First-principles data

## monoclinic Ba2NpZrO6 (C2/m, No. 12)
r2SCAN results
energy offset ΔE to the next same-spin valence band: 0.00 eV

## monoclinic LiBa3IrO6 (C2/c, No. 15)
r2SCAN results
energy offset ΔE to the next same-spin valence band: 0.00 eV

## CaMn(PO4)2 (C2/m)
r2SCAN+U results
energy offset ΔE to the next same-spin valence band: 0.16 eV

## monoclinic Fe2PdCl8 (C2/m, No. 12)
r2SCAN+U+rVV10 results
energy offset ΔE to the next same-spin valence band: 0.15 eV

## monoclinic Ba2Fe2As2N (C2/m, No. 12)
r2SCAN results
energy offset ΔE to the next same-spin valence band: 0.00 eV

## Ba2CuTaO6 (Fm-3m)
r2SCAN results
energy offset ΔE to the next same-spin valence band: 0.00 eV

## monoclinic Ra2Ag5CmS6 (C2/m, No. 12)
r2SCAN results
energy offset ΔE to the next same-spin valence band: 0.25 eV

## trigonal SrRhAsO6 (P312, No. 149)
r2SCAN results
energy offset ΔE to the next same-spin valence band: 0.38 eV